r2SCAN-D4/SMD//B3LYP-D4 with no outer waters and a literature proton hydration energy run on ionization of [Hf(C₆H₅O₇)(OH)(H₂O)₃] in water to its conjugate base [Hf(C₆H₅O₇)(OH)₂(H₂O)₂]⁻ and H⁺, ligand, in any protonation state: citrate (remark: the same calculation in ωB97M-V/SMD missed its lab check; the method's mean absolute error on like measurements is 4.0 log units) finished: acid dissociation exponent at 25 °C = 3.4
RPBE run on individual Mo atom on the (100) surface of Ir (remark: the same calculation in r2SCAN+rVV10 missed its lab check on barriers) finished: hopping barrier along the easiest diffusion direction = 1.252 eV, E_exch, barrier for swapping with a top-layer atom = 0.889 eV
r2SCAN+rVV10//rev-vdW-DF2 run on CH₃NCH₂O/Cu(111) (remark: the same calculation in rev-vdW-DF2 missed its lab check) finished: E_form using CH₄, NH₃, H₂O and H₂ gases as references = 2.72 eV
r2SCAN on r2SCAN+rVV10 geometries run on Zr-doped 180° (100) domain wall (Zr on the Hf site) in the polar orthorhombic Pca2_1 phase of HfO₂, tetragonal order parameter of equal sign on both sides, polar layers in registry, charge q = 0, defect at (0, 0, 0) referred to the nonpolar parent cell, 51 Å² of wall per defect (remark: not checked against measurements; the fixed cell favours places midway through a step) finished: defect–domain-wall binding energy (positive = attractive) = 0.007 eV
r2SCAN run on N_O in amorphous Ga-Zn oxide (Ga:Zn = 5:1), O site, d(Ga–O) = 1.86, 1.89, 1.98 Å in the defect-free cell (remark: a learned potential made the glass; not checked against measurements, and a related check on crystals missed; one site in one model; may include the glass's own relaxation) finished: ε(+1/−1) − E_v = 0.62 eV
rev-vdW-DF2 on r2SCAN+rVV10 geometries run on one Cs adatom on freestanding monolayer h-BN with a ring vacancy of six atoms whose 6 edge atoms each bear one H (remark: not checked against measurements) finished: penetration barrier through the sheet from the landing site = 2.64 eV
r2SCAN+rVV10 run on NO on hydroxylated monoclinic ZrO₂(1̄11) with 4.5 bridging OH per nm², molecular adsorbate, areal density 0.75 nm⁻² (remark: not checked against measurements) finished: adsorbate binding energy E_b (more negative = stronger binding) = -0.51 eV
transition-state theory on HSE06-D3(BJ)//r2SCAN+rVV10 run on W native oxide, modeled as a-WO₃ with 4.1 OH/nm², MoO2Br2 adsorbed, 1.46 nm² slab cell, gas phase at 10 Pa (remark: not checked against measurements; one patch of a glass that a learned potential made) finished: log₁₀ of the equilibrium fractional surface coverage of the undissociated molecule at 250 °C, reactions excluded = -7.2
r2SCAN-D4/SMD//B3LYP-D4 run on aqueous cleavage of the Si-O bond of Si(OH)-O at a corner of the cube Si8O12, whose other corners bear H (a cluster model of SiO2) by HF2⁻, associative attack at 1 molar etchant, with 3 more water molecules included explicitly (remark: this method missed its lab check; in ωB97M-V/SMD it lies below a neighboring minimum, so is no barrier from that side) finished: free energy of the Si–F bond-forming transition state TS1 relative to the isolated reactants at 25 °C = 10.8 kJ/mol
PBE0-D3(BJ)//ωB97X-D3(BJ) run on electron-induced loss of a singly charged chlorine cation from gas-phase NiHCl leaving neutral NiH and 2 free electrons (remark: not checked against measurements) finished: thermochemical reaction threshold ΔE(0 K) = 16.45 eV
r2SCAN run on tetragonal P42/nmc HfO₂ with Ca substituting 3.12% of the cation sites and charge-compensating vacancies on 1.56% of the O sites, epitaxially strained to the (111) plane of the polar phase at +3% biaxial strain, in its own lowest-energy orientation, single Hf₃₁CaO₆₃ SQS (remark: not checked against measurements; the tetragonal cell is distorted, and is tetragonal only on average) finished: tr(ε_∞)/3 = 4.64
PBEsol ΔSCF on r2SCAN+rVV10 geometries run on hydroxyl-covered β-Ga₂O₃(010) slab with 5.8 terminal and 5.8 bridging OH per nm² of surface, surface O atom (bonded to H and Ga, and to Hf of the adsorbate; accepting an H bond from O; 0.7 Å below the adsorbate-free surface's top heavy atom) beside the adsorbed product of the step O-H* + Hf(NMe2)4 → O-Hf(NMe2)3* + HNMe2, coverage = 0.73/nm2 (remark: its lab check passed, but had no case like this; the product may have lower forms) finished: O 1s XPS binding energy referred to the vacuum level of the surface before adsorption and calibrated to a single measured peak = 536.35 eV, O 1s CLS relative to the substrate component = 0.58 eV
r2SCAN run on sinoite (Si₂N₂O), H interstitial migration, path: the lowest for long-range travel along one line, charge +1 (remark: not checked against measurements) finished: migration barrier = 1.61 eV
r2SCAN-D4//ωB97X-D3(BJ) run on gas-phase dissociative electron attachment e⁻ + Co(CO)(NO)(CNMe) → Co(CO)(CNMe) + NO⁻, CNMe: methyl isocyanide (remark: not checked against measurements; the double hybrid and the other functionals disagree) finished: thermochemical reaction threshold ΔE(0 K) = 2.06 eV
ωB97M-V//r2SCAN+rVV10 run on YF₃ (010), reaction Y* + 3 F* + HI(g) → Y vacancy + YF2I(g) + HF(g) at a top Y atom (originally bonded to 8 F), 1.66 nm² slab cell (remark: r2SCAN+rVV10 missed its lab check on which materials etch) finished: overall energy of reaction per atom etched = 6.67 eV
r2SCAN+rVV10 run on amorphous SiO2 with 4.1 OH per nm², etch step (*O)2SiF2 + HF(g) + NH3(g) → (*O)SiF3 + *OH + NH3(g) (HF breaking the Si-O back bond, with NH3 as the proton's relay; once the site has reacted with 1 HF), at a site where one Si atom starts bonded to F at 1.57, F at 1.58, O at 1.59, O at 1.61 Å, 1.45 nm² cell (remark: one patch of a glass that a learned potential made; one site of one small amorphous model; the surface is metastable, as it has a lower form) finished: ZPE correction to the activation energy from the adsorbed state = -0.02 eV, change in zero-point energy from the separated reactants to the transition state = 0.15 eV, zero-point correction to the joint adsorption energy of both molecules before they react = 0.17 eV, ZPE correction to the reaction energy (separated reactants → separated products) = 0.09 eV
PBE0-D3(BJ)//ωB97X-D3(BJ) run on gas-phase ion-pair formation e⁻ + SnCl2(NEtMe) → SnCl2⁻ + NEtMe⁺ (rearranged) + e⁻ (remark: not checked against measurements) finished: thermochemical reaction threshold ΔE(0 K) = 4.71 eV
HSE06 ΔSCF on r2SCAN geometries run on amorphous InGaZnO4 of low density (5.53 g/cm³), Ga atom (neighbours O at 1.86, 1.93, 1.94 and 2.10 Å; H at 1.74 Å; nearest metal Zn at 3.14 Å; 1.74 Å from the defect) at interstitial H (charge -1; as H on metal; nearest metals Ga at 1.7 Å, Zn at 1.8 Å, Zn at 2.1 Å, Zn at 3.3 Å and Ga at 3.7 Å) (remark: not checked against measurements; a learned potential made the glass; usually not the lowest form at this charge; includes a lasting rearrangement of the glass; without the cell's charged background, about 0.2 eV higher per unit of positive charge) finished: Ga 2p binding energy relative to the average for gallium in the defect-free film = -0.23 eV
PBEsol run on a single Ir adatom on Si(100)-(2×1), with one OH and one H on each dimer, and every OH on the same side of the row, including any reaction with the surface (remark: the same calculation in r2SCAN+rVV10 missed its lab check; an atom lies within the surface; it reacts with the surface, and a lower structure may well be missing) finished: E_b = E_slab + E_atom − E_slab+atom = 7.28 eV
rev-vdW-DF2 run on solid Ga(C8H14NO)(NMe2)2 (C8H14NO has SMILES CC([O-])=CC(C)=NC(C)C), molecular crystal, sp. gr. P21/c, Z(primitive) = 4 (remark: this method missed its lab check on differences between like compounds; this functional's sublimation energies depend on the pseudopotentials) finished: ΔE_sub (static, no vibrations) = 121.7 kJ/mol, estimated sublimation enthalpy ΔH_sub at 298 K (static ΔE_sub − 2RT) = 116.8 kJ/mol, energy cost of breaking up the lattice into free molecules without geometry relaxation = 128.3 kJ/mol, conformational energy change from the in-crystal to the relaxed gas-phase geometry = -6.6 kJ/mol
r2SCAN run on Al,Si-codoped polar orthorhombic (Pca2_1) HfO₂ with Al on 6.25% and Si on 3.12% of the cation sites and compensating vacancies on 1.56% of the O sites, mechanically free, single Hf₂₉Al₂SiO₆₃ SQS, monodomain, long axis as 1, polarization as 3, sign of P taken from the fluorite reference (remark: not checked against measurements) finished: elastic modulus C44 = 75 GPa, elastic modulus C55 = 17 GPa, elastic modulus C66 = 86 GPa
harmonic transition-state theory on r2SCAN+rVV10//rev-vdW-DF2 run on cleavage of adsorbed SiCl₃I into adsorbed SiCl₂I and one Cl adatom on the Si-terminated (021) face of TiSi₂ in the C49 structure (lattice constants ordered a < c < b) (remark: the same calculation in rev-vdW-DF2 missed its lab check on barriers) finished: log10(k_f/s⁻¹) at 200 °C = 5.3, log10(k_f/s⁻¹) at 300 °C = 6.6, log10(k_f/s⁻¹) at 400 °C = 7.4, reactive sticking coefficient at 300 °C (log10) = -6.8
r2SCAN run on wurtzite GaN co-doped with Ca (8.33% of cation sites) and Zr (8.33% of cation sites), (0001)-oriented film at 0% biaxial strain, single Ga₄₀Ca₄Zr₄N₄₈ special quasirandom structure (remark: the same calculation in r2SCAN+rVV10 missed its lab check) finished: in-plane optical dielectric constant (perpendicular to c) = 5.72, ε_zz^∞ (z ∥ c) = 5.89
harmonic transition-state theory on r2SCAN+rVV10//rev-vdW-DF2 run on reaction CH₃C* + O* → CH₂C* + OH* on the Ru(101̄1) surface (remark: the same calculation in rev-vdW-DF2 missed its lab check on barriers) finished: log10 of the site-normalized forward rate constant in s⁻¹ at unit coverages, 200 °C = -2.4, log10 of the site-normalized forward rate constant in s⁻¹ at unit coverages, 300 °C = 0.2, log10 of the site-normalized forward rate constant in s⁻¹ at unit coverages, 400 °C = 2.1, base-10 logarithm of the per-site reverse rate constant in s⁻¹ at 300 °C and unit coverages = 5.4